First-principles data

Pd3CuSn2 in P4/mmm by r²SCAN => formation energy per atom -0.29 eV atom⁻¹
Rh2CuAl2 in P3m1 by GGA-PBEsol => formation energy per atom -0.49 eV atom⁻¹
Cd2Zn3S3Se2 in Imm2, orthorhombic by r²SCAN => formation energy per atom -0.86 eV atom⁻¹
Sr2ScAgF8 in I4/mmm, tetragonal by r²SCAN => formation energy per atom -3.69 eV atom⁻¹
LiAg4H5 in I4/m, tetragonal by GGA-PBEsol => formation energy per atom 0.12 eV atom⁻¹
Mg3AlGaO6 in R3m by r²SCAN => formation energy per atom -2.70 eV atom⁻¹
Au8OF6 in R-3, rhombohedral by DFT-LDA (remark: doubtful: it includes the strain energy of another functional's geometry) => formation energy per atom -0.33 eV atom⁻¹
FrKF2 in R-3m by r2SCAN+D3(BJ) => formation energy per atom -2.86 eV atom⁻¹
SrYGa4 in I-4m2, tetragonal by OFR2 => formation energy per atom -0.60 eV atom⁻¹
Al2SnTe in I-42d, tetragonal by GGA-PBEsol => formation energy per atom -0.06 eV atom⁻¹
V6SnGe in Pm-3, cubic by r2SCAN+D3(BJ) => formation energy per atom -0.25 eV atom⁻¹
Cu3SbSe4 in I-42m, tetragonal by MS-PBEl => formation energy per atom -0.11 eV atom⁻¹ [measured: formation enthalpy -178.6 kJ/mol (298 K, EMF)]
LaPt4Zn in P-6m2 by optB88-vdW => formation energy per atom -0.78 eV atom⁻¹
GaB3Sb4 in Pmm2 by HSE => formation energy per atom 0.27 eV atom⁻¹
In3NAsSb in P3m1, trigonal by HSE (remark: doubtful: it includes the strain energy of another functional's geometry) => formation energy per atom 0.14 eV atom⁻¹
ZrCuAl2 in P4/mmm by RPA@r2SCAN => formation energy per atom -0.44 eV atom⁻¹
CsRbIn2O4 in I-4, tetragonal by GGA-PBEsol => formation energy per atom -1.52 eV atom⁻¹
BaPt4Mg in F-43m, cubic by rSCAN (remark: doubtful: it includes the strain energy of another functional's geometry) => formation energy per atom -0.63 eV atom⁻¹
Sr2CoAuO in P4/mmm, tetragonal by GGA-PBEsol => formation energy per atom -1.05 eV atom⁻¹
SrPdCuGe2 in I-4m2, tetragonal by SG4 => formation energy per atom -0.56 eV atom⁻¹
Y3RhAl3Ge2 in P-62m, hexagonal by GGA-PBEsol => formation energy per atom -0.92 eV atom⁻¹
bismuth niobate in C2/c, monoclinic by vdW-DF-cx (remark: doubtful: it includes the strain energy of another functional's geometry) => formation energy per atom -2.19 eV atom⁻¹
Bi3O4Cl in P4/mmm, tetragonal by BEEF-vdW => formation energy per atom -1.34 eV atom⁻¹
AgHg2GaTe4 in I-42m by DFT-LDA => formation energy per atom -0.18 eV atom⁻¹